First-principles data

Crystal, Case, Theory, Remark, net spin moment of the cell at charge -1 [μB], "Shortest interatomic distance from the Si atom to a bonded neighbour, O, charge state -1 [Å]", IAO-based partial atomic charge on Si at total charge -1 [e], "Largest atomic Hirshfeld spin population, on Si, charge state -1 [μB]"
Si on C's site near the interface of SiO2 on 4H-SiC(11-20), "0.3 Å into the 4H-SiC from interface 2, at a site bonded to 1 O + 3 Si", hybrid DFT (HSE06), one site in one model; its depth differs with its charge, 1, 1.602, 1.00, 0.32